DFT results

zinc silicon nitride (ZnSiN2) (R-3m, #166) by GGA-PBE → hole effective mass m_h* harmonically averaged over directions 0.676 m_0
Na2Ag3Cl5 (C2/m, #12) by GGA-PBEsol (remark: doubtful) → hole effective mass m_h* harmonically averaged over directions 1.107 m_0
2H-WSSe, nanosheet, layer count 3 by PBE+D3(BJ) → hole effective mass m_h* harmonically averaged over directions 1.012 m_0
YInSc2N4 (Pmm2, #25) by DFT-LDA → hole effective mass m_h* harmonically averaged over directions 0.370 m_0, Hill shear modulus 130.6 GPa, VRH Young's modulus 322.4 GPa, max. Γ phonon freq. (computed cell) 605.4 cm^-1, E_mix (ref. YScN2 and InScN2, both Pmmn) 8.395 meV per atom, ν (Hill average) 0.234
W3S4Se2 (Cm, #8), nanosheet, layer count 2 by rev-vdW-DF2 → hole effective mass m_h* harmonically averaged over directions 1.251 m_0
Rb2Cu2Ti2P3N (Fmm2, #42) by GGA-PBEsol (remark: doubtful) → hole effective mass m_h* harmonically averaged over directions 0.527 m_0
Ba2CaPbZr4O12 (I4/mmm, #139) by DFT-LDA (remark: doubtful) → hole effective mass m_h* harmonically averaged over directions 1.332 m_0
AlInO3 (R3c) by GGA-PBE → hole effective mass m_h* harmonically averaged over directions 2.682 m_0, Hill shear modulus 94.42 GPa, VRH Young's modulus 238.5 GPa, max. Γ phonon freq. (computed cell) 656.2 cm^-1, E_mix (ref. In2O3 and Al2O3, both R-3c) 54.30 meV per atom, ν (Hill average) 0.263
MnBi2Te4 (R-3m, #166) by PBE+D3(BJ) (remark: doubtful: the gap is so narrow that the bands may be inverted) → hole effective mass m_h* harmonically averaged over directions 0.076 m_0
rock-salt barium telluride by GLLB-SC → hole effective mass m_h* harmonically averaged over directions 0.431 m_0
TeMoO6 (P4/mmm, #123) by DFT-LDA (remark: doubtful) → hole effective mass m_h* harmonically averaged over directions 1.372 m_0
Sc2YInO6 (R3, #146) by DFT-LDA (remark: doubtful) → hole effective mass m_h* harmonically averaged over directions 1.727 m_0
Al4AsP3O16 (I-4, #82) by GGA-PBE (remark: doubtful) → hole effective mass m_h* harmonically averaged over directions 6.830 m_0
ordered GaTe0.5Se0.5 (P63mc, #186), nanosheet, 1-layer-thick film by DFT-LDA → hole effective mass m_h* harmonically averaged over directions 0.183 m_0
GeBiSbTe4 (R3m, #160) by r2SCAN meta-GGA (remark: doubtful: the gap is so narrow that the bands may be inverted) → hole effective mass m_h* harmonically averaged over directions 0.316 m_0
Ba2PbAs2O8 (P1) by GGA-PBEsol (remark: doubtful) → hole effective mass m_h* harmonically averaged over directions 1.962 m_0
Bi2Ge2O7 (Fd-3m) by rSCAN → hole effective mass m_h* harmonically averaged over directions 2.748 m_0
Y2In2Al3GaO12 (R3) by GGA-PBEsol → hole effective mass m_h* harmonically averaged over directions 1.715 m_0, E_mix (ref. YInGa2O6 and YInAl2O6, both R3) -0.546 meV per atom
HfZr2TiSO7 (C2) by r2SCAN meta-GGA (remark: doubtful) → hole effective mass m_h* harmonically averaged over directions 1.366 m_0
Cs2Ga2Cl3F3 (R3m) by GGA-PBEsol → hole effective mass m_h* harmonically averaged over directions 1.465 m_0
Al5GaSe3S3, nanosheet by RPBE (remark: doubtful) → hole effective mass m_h* harmonically averaged over directions 3.062 m_0
HfPbGeSiO8 (P-1, #2) by DFT-LDA → hole effective mass m_h* harmonically averaged over directions 1.614 m_0, E_mix (ref. Hf2GeSiO8 and Pb2GeSiO8, both C2/m) 6.135 meV per atom
Cs6CuAgO2 (P-6m2) by DFT-LDA (remark: doubtful) → hole effective mass m_h* harmonically averaged over directions 6.794 m_0
SiS2 (P21/c), sheet, 1 layer by PBE+D3(BJ) → hole effective mass m_h* harmonically averaged over directions 1.436 m_0
ordered MoS1.5Se0.5 (Pm, #6), nanosheet, 1-layer-thick film by rev-vdW-DF2 → hole effective mass m_h* harmonically averaged over directions 0.621 m_0
rhombohedral GaLaO3 (R-3c) by GGA-PBE (remark: doubtful) → hole effective mass m_h* harmonically averaged over directions 1.374 m_0
Sc2GaAlO6 (R3) by GGA-PBE (remark: doubtful) → hole effective mass m_h* harmonically averaged over directions 1.322 m_0
In6P3SbAs2 (P31m, #157) by r2SCAN+rVV10 → hole effective mass m_h* harmonically averaged over directions 0.096 m_0, Hill shear modulus 29.08 GPa, VRH Young's modulus 75.37 GPa, max. Γ phonon freq. (computed cell) 315.2 cm^-1, ν (Hill average) 0.296, calculated Vickers hardness (empirical relation) 4.390 GPa
ordered BeCd0.5Zn0.5Te2 (Cm, #8) by r2SCAN meta-GGA → hole effective mass m_h* harmonically averaged over directions 0.306 m_0
Al3As2P (I-4m2, #119) by GGA-PBEsol → hole effective mass m_h* harmonically averaged over directions 0.283 m_0, max. Γ phonon freq. (computed cell) 423.4 cm^-1
ordered SnS1.5Se0.5 (Cm, #8) by PBE+D3(BJ) (remark: doubtful) → hole effective mass m_h* harmonically averaged over directions 0.766 m_0
lithium aluminate (LiAlO2) (Pna21, #33) by GGA-PBEsol → hole effective mass m_h* harmonically averaged over directions 2.939 m_0